DFT results

crystal, space group, method, surface energy [J/m²]
(10-10)-oriented hexagonal SrPd2Pt3 surface, "P6/mmm, No. 191", DFT (PBEsol), 1.65